MgCs2I2Br2 (space group I4/mmm, #139); DFT (PBEsol); bulk elastic modulus 15 GPa
SnIn2S (space group I-42d, #122), uniaxial [110] strain of +2.25%; PBEsol+D3; E_strained − E_unstrained 1.903 meV/atom; uniaxial stress σ (positive in tension) 1.039 GPa
MoCs2F5 (space group P4/mmm, #123), (001) in-plane biaxial strain of -0.75%; r²SCAN+D3(BJ)-ATM (remark: not the ground state); cell volume per atom 22.3 Å^3/atom
Cd2Rb2OSe2 (space group C2/m, #12); DFT (r2SCAN); cell volume per atom 27.2 Å^3/atom
AlTi6SiC4 (space group P-6m2, #187); DFT (r2SCAN); e-ph resistivity at room temperature (I ∥ ab) 20.65 μΩ·cm; 300 K lattice-scattering resistivity along c 69.53 μΩ·cm; e-ph coupling constant 0.311; electronic mean free path ℓ at room temperature 8.314 nm
SrHSI (space group P63mc); DFT (PBEsol); G_Hill 7.31 GPa; aggregate Young's modulus Y (VRH) 19.70 GPa; elastic tensor component C11 31.86 GPa; elastic tensor component C12 21.74 GPa; elastic tensor component C13 16.20 GPa
ordered MoS0.5Se0.5Te (space group R3m, #160), (0001) in-plane biaxial strain of -1.2%; rVV10; cell volume per atom 22.5 Å^3/atom
PdNiVTi5 (space group Pmm2, #25), (100) in-plane biaxial strain of +1.5%; DFT (r2SCAN); DOS within ~0.2 eV of EF 1.051 states/eV per atom; E_strained − E_unstrained 5.453 meV/atom; ⟨σ∥⟩ (tension positive) 3.797 GPa
ordered Hf0.5Ti0.5SeTe (space group P2/m, #10), uniaxial [010] strain of -1%; LDA (VWN); DOS within ~0.2 eV of EF 0.326 states/eV per atom
SiGe3S4Se4 (space group P1); DFT (PBEsol); G_Hill 13.49 GPa; aggregate Young's modulus Y (VRH) 33.22 GPa; highest Gamma-point phonon wavenumber of the calculated cell 505.9 cm^-1; enthalpy of mixing ΔH_mix from the Cc end members GeSSe and SiSSe -1.896 meV/atom; ν_VRH 0.232; aggregate compressional wave velocity VP 3.173 km/s
VAg3Te4 (space group P-43m, #215), (110) in-plane biaxial strain of +2%; DFT (PBEsol); wavenumber of the lowest-lying optical phonon at the Brillouin zone centre (negative if imaginary) 36.37 cm^-1
Ti4VMo3C4 (space group R3m); vdW-DF-C09 (remark: doubtful: it includes the strain energy of another functional's geometry); E_form -0.48 eV atom⁻¹